Computed values

rev-vdW-DF2 predicts that the reaction NH3* + O* → NH2* + OH* on Ru(10-15) (remark: not checked against measurements) has a reaction energy relative to isolated adsorbed species, without coadsorbate interactions of -0.18 eV.